Computed values

- ordered SnSe1.5S0.5 (Pmn21, no. 31): r2SCAN+rVV10 intralayer electron effective mass 0.33 m0, m*_DOS (electrons) 0.73 m0, N_C (300 K) 1.6e+19 cm⁻³, splitting between the lowest and second-lowest conduction bands 0.00 eV, hole mass 0.72 m0, in-plane hole mass 0.58 m0
- Cr2SeSBr2 (Pmm2): r2SCAN+rVV10 intralayer electron effective mass 0.40 m0, m*_DOS (electrons) 2.7 m0, N_C (300 K) 1.1e+20 cm⁻³, splitting between the lowest CB and the next like-spin CB 0.00 eV, separation between the spin-up and spin-down conduction band minima 1.19 eV, hole mass 0.65 m0
- C6H16Ag2Br4N2 (P21/c, no. 14): r2SCAN+rVV10 intralayer electron effective mass 0.69 m0, m*_DOS (electrons) 0.72 m0, N_C (300 K) 1.5e+19 cm⁻³, splitting between the lowest and second-lowest conduction bands 0.66 eV, hole mass 4.5 m0, in-plane hole mass 3.1 m0
- C2H3AgN6O2 (P21/c, no. 14): r2SCAN+rVV10 intralayer electron effective mass 3.8 m0, m*_DOS (electrons) 3.3 m0, N_C (300 K) 1.5e+20 cm⁻³, splitting between the lowest and second-lowest conduction bands 0.08 eV, hole mass 12 m0, in-plane hole mass 8.7 m0
- InI2F (Immm): r2SCAN+rVV10 intralayer electron effective mass 0.53 m0, m*_DOS (electrons) 0.74 m0, N_C (300 K) 1.6e+19 cm⁻³, splitting between the lowest and second-lowest conduction bands 4.76 eV, hole mass 1.4 m0, in-plane hole mass 1.1 m0
- InSnF3 (Cmc21, no. 36): r2SCAN+rVV10 intralayer electron effective mass 0.57 m0, m*_DOS (electrons) 1.1 m0, N_C (300 K) 2.8e+19 cm⁻³, splitting between the lowest and second-lowest conduction bands 0.00 eV, hole mass 1.7 m0, in-plane hole mass 1.1 m0
- copper antimony disulphide (Pnma, no. 62): r2SCAN+rVV10 intralayer electron effective mass 0.45 m0, m*_DOS (electrons) 1.5 m0, N_C (300 K) 4.7e+19 cm⁻³, splitting between the lowest and second-lowest conduction bands 0.00 eV, hole mass 1.3 m0, in-plane hole mass 1.3 m0
- CaPS4 (P-1, no. 2): r2SCAN+rVV10 intralayer electron effective mass 1.7 m0, m*_DOS (electrons) 3.3 m0, N_C (300 K) 1.5e+20 cm⁻³, splitting between the lowest and second-lowest conduction bands 0.36 eV, hole mass 3.6 m0, in-plane hole mass 3.9 m0
- SiSeS (P21/c): r2SCAN+rVV10 intralayer electron effective mass 0.80 m0, m*_DOS (electrons) 2.5 m0, N_C (300 K) 9.8e+19 cm⁻³, splitting between the lowest and second-lowest conduction bands 0.00 eV, hole mass 2.6 m0, in-plane hole mass 2.5 m0
- VS2I2 (P-1, no. 2): r2SCAN+rVV10 intralayer electron effective mass 6.1 m0, m*_DOS (electrons) 7.6 m0, N_C (300 K) 5.3e+20 cm⁻³, splitting between the lowest CB and the next like-spin CB 0.17 eV, hole mass 3.8 m0, in-plane hole mass 3.9 m0
- V2O2(OH)3 (Cm, no. 8): r2SCAN+U+rVV10 intralayer electron effective mass 5.4 m0, m*_DOS (electrons) 11 m0, N_C (300 K) 9e+20 cm⁻³, splitting between the lowest CB and the next like-spin CB 0.12 eV, hole mass 6.7 m0, in-plane hole mass 8.8 m0
- Gd2Sc2BI5 (C2/m): r2SCAN+rVV10 intralayer electron effective mass 1.5 m0, m*_DOS (electrons) 4.0 m0, N_C (300 K) 2e+20 cm⁻³, splitting between the lowest CB and the next like-spin CB 0.02 eV, hole mass 1.2 m0, in-plane hole mass 0.83 m0
- GeTeSe (P1, no. 1): r2SCAN+rVV10 intralayer electron effective mass 0.66 m0, m*_DOS (electrons) 1.6 m0, N_C (300 K) 5.2e+19 cm⁻³, splitting between the lowest and second-lowest conduction bands 0.32 eV, hole mass 0.87 m0, in-plane hole mass 0.65 m0
- C12H12HoNaO12 (C2221, no. 20): r2SCAN+rVV10 intralayer electron effective mass 2.4 m0, m*_DOS (electrons) 3.1 m0, N_C (300 K) 1.4e+20 cm⁻³, splitting between the lowest and second-lowest conduction bands 0.51 eV, hole mass 3.0 m0, in-plane hole mass 2.0 m0
- FeGeF4 (C2/c, no. 15): r2SCAN+U+rVV10 intralayer electron effective mass 0.90 m0, m*_DOS (electrons) 1.5 m0, N_C (300 K) 4.5e+19 cm⁻³, splitting between the lowest CB and the next like-spin CB 0.02 eV, hole mass 15 m0, in-plane hole mass 10 m0
- ZrTeS4 (Pmn21, no. 31): r2SCAN+rVV10 intralayer electron effective mass 0.37 m0, m*_DOS (electrons) 0.96 m0, N_C (300 K) 2.4e+19 cm⁻³, splitting between the lowest and second-lowest conduction bands 0.00 eV, hole mass 0.63 m0, in-plane hole mass 0.43 m0